Simulation summary

Within rev-vdW-DF2//r2SCAN+rVV10, the reaction BuCCH → C6H10* (in which its C bonds to the surface's N; BuCCH = 1-hexyne) on bare TiN(100) (1.16 nm² cell) (remark: r2SCAN+rVV10 missed its lab check on barriers) is found to have an activation barrier (from the adsorbed state) of 0.72 eV and a transition-state energy (relative to the separated reactants) of -0.07 eV.
Within CCSD(T)//ωB97X-D3(BJ), the gas-phase dissociation InMe2(nPr) → InMe(nPr) + CH3 (remark: not checked against measurements) is found to have a bond dissociation energy at 0 K of 2.71 eV.
Within HSE06 on r2SCAN+rVV10 geometries, lead-doped HfO₂, monoclinic P21/c polymorph, 3.12% cation-site substitution, 1.56% of O sites vacant as compensation (relaxed lattice parameters and positions (zero stress), one Hf₃₁PbO₆₃ SQS, no configurational averaging) (remark: not checked against measurements) is found to have a highest filled level relative to the polar Pca21 phase's (aligned at the anions) of 0.08 eV and a lowest empty level relative to the polar Pca21 phase's (aligned at the anions) of -0.09 eV.
A C atom (in CH3; bonded to 3 H, and to 3 Ru of the surface; one of 2 alike) of reacted InMe3 (split into CH3In (on Ru) and 2 × CH3 (on Ru)) on bare Ru(0001) (coverage 0.99 per nm²) was studied in PBEsol ΔSCF on r2SCAN+rVV10 geometries (remark: its lab check passed, but had no case like this; other products may be lower), where its core-level C 1s binding energy (from the Fermi level, calibrated to one measured line) equals 284.28 eV.
Within r2SCAN ΔSCF on r2SCAN+rVV10 geometries, a surface O atom (bonded to H, and to Si of the adsorbate; donating an H bond to O; 1.1 Å below the adsorbate-free surface's top heavy atom) beside reacted SiHCl3 (split into Cl2H2OSi (with OH from the slab, with no bond to the surface) and Cl (on Al)) on amorphous Al2O3 with 7.2 OH per nm² (coverage 0.90 per nm²) (remark: its lab check passed, but had no case like this; one small patch, and a learned potential made the glass; the surface is metastable, as it has a lower form; other products may be lower) is found to have a core-level O 1s binding energy (from the vacuum level of the adsorbate-free surface, calibrated to one measured line) of 537.68 eV, a core-level O 1s binding-energy shift (relative to the substrate's own line) of 1.65 eV, an initial-state part of the O 1s shift (relative to the substrate's own line) of 1.11 eV and a final-state (screening) part of the O 1s shift (relative to the substrate's own line) of 0.54 eV.
a Ge dangling bond back-bonded to three Ge atoms near the GeO₂/Ge(001) interface (model 2) (Ge side of interface 1, d = 2.3 Å) was studied in r²SCAN (remark: one site in one model; shallow levels aren't counted), where its stable charge across the gap of Ge equals -1 e.
V_O close to the interface in SiO₂/Si(001) model 2 (1.4 Å into the Si from interface 1, total charge 0, reaction: Si-Si + H2 → Si-H + H-Si) was studied in RPBE (remark: one path at one site in one model; may include a change elsewhere in the stack; not checked against measurements), where its reverse barrier equals 1.68 eV.
the gas-phase ion-pair formation e⁻ + MeNHNH2 → NH2NHCH2⁺ + H⁻ + e⁻ (parent molecule: methylhydrazine) was studied in B2GP-PLYP-D3(BJ)//ωB97X-D3(BJ) (remark: not checked against measurements), where its thermochemical threshold energy at 0 K equals 9.25 eV.
gaseous GaMe2(OSiMe3) (name: dimethyl(trimethylsiloxo)gallium) was studied in ωB97M-V without VV10//ωB97X-D3(BJ), where its dipole moment equals 1.56 D.
Y5Pd2In4 (space group Pbam) (r2SCAN structure, axes c < a < b) was studied in r2SCAN + spin-orbit coupling + Boltzmann transport with a constant mean free path (remark: the same calculation in r2SCAN missed its lab check; a component's sign depends on the scattering that is assumed; so anisotropic that a polycrystal's value can lie far from the mean), where its ordinary weak-field Hall coefficient at 295 K (negative if electron-like) (field along a) equals -3.55 ×10⁻¹⁰ m³/C, its ordinary weak-field Hall coefficient at 295 K (negative if electron-like) (field along b) equals 0.648 ×10⁻¹⁰ m³/C, its ordinary weak-field Hall coefficient at 295 K (negative if electron-like) (field along c) equals -5.37 ×10⁻¹⁰ m³/C and its ordinary weak-field Hall coefficient at 295 K (negative if electron-like) (averaged over directions) equals -2.76 ×10⁻¹⁰ m³/C.
Within r2SCAN + T-matrix and Boltzmann transport, a fluorine atom occupying an oxygen lattice site (F(O)) in corundum-type Ga₂O₃ (charge state +1, free-carrier scattering neglected, defect concentration 1 × 10²⁰ cm⁻³, directionally averaged) (remark: this method missed its lab check on dopants that give free carriers; the defect's scattering is probably a little low) is found to have a lattice thermal conductivity at 300 K (free paths limited by boundaries to 20 nm) of 5.80 W/(m K), a lattice thermal conductivity at 300 K (free paths limited by boundaries to 100 nm) of 9.00 W/(m K) and a lattice thermal conductivity at 300 K (free paths limited by boundaries to 1000 nm) of 13.3 W/(m K).
the gas-phase dissociation GeH3I⁺ → GeH3⁺ + I was studied in ωB97M-V//ωB97X-D3(BJ) (remark: not checked against measurements), where its dissociation energy at 0 K equals 1.42 eV.
Within rev-vdW-DF2, Mo(PF₃)₄ bound to the silicon-terminated (10-11) face of hexagonal-phase MoSi₂ (remark: this method missed its lab check) is found to have a formation energy (against Mo(s), HF(g), PH3(g) and H2(g)) of -8.32 eV.
an O vacancy in a stack of amorphous HfO2 between Ru(0001) electrodes (2.3 Å from the electrode's outer plane at interface 2, at a site bonded to 3 Hf + 1 Ru, 10.5×10¹³ per cm²) was studied in HSE (remark: one site in one model; the defect moves or rebonds away from this site; includes another atom's leaving its site; run without spin; not checked against measurements), where its formation energy at the electrode's Fermi level (against O2 molecules) equals 3.58 eV, its scavenging energy to move this site's O into the electrode (negative if favourable) (between the electrode's inner atoms) equals 4.66 eV and its energy to move this site's O to the nearer interface (negative if favourable) equals 0.54 eV.
defect complex V_O + 2 F near the heterointerface of an amorphous SiO₂ film on amorphous InGaZnO₄ (5.6 Å into the a-SiO₂ from interface 1) was studied in r²SCAN (remark: one site in one model; the same calculation in HSE06 missed its lab check), where its transition level above valence band of amorphous InGaZnO4 (+1/0) equals 0.43 eV.
Within HISS, interstitial Au in diamond cubic Si (space group Fd-3m) (net spin 1 μB at charge 0 and 0 μB at charge -1, in a metastable form at charge -1) (remark: one charge is never the lowest (negative U)) is found to have a mass-weighted displacement ΔQ between the charge states (0/-1) of 0.23 amu^½ Å and a largest displacement of an atom between the charge states (0/-1) of 0.01 Å.